At the HISS level, the Fe-Pt-Pd-Ni compound Fe6PtPdNi2 in P4mm, tetragonal ((001) in-plane biaxial strain of -4.5%) shows a magnetization M of 2.03 Bohr magnetons per atom.
According to r²SCAN, the Ir-Rh-Pt compound IrRh3Pt12 in Imm2, orthorhombic has a theoretical density of 18.25 g/cm³, a mean NN distance of 2.568 angstrom, a lattice parameter a of 4.326 angstrom, a length of lattice vector b of 15.97 angstrom, a unit-cell edge length c of 7.487 angstrom and a mean first-shell distance ⟨R⟩ for the Pt site of 2.772 angstrom.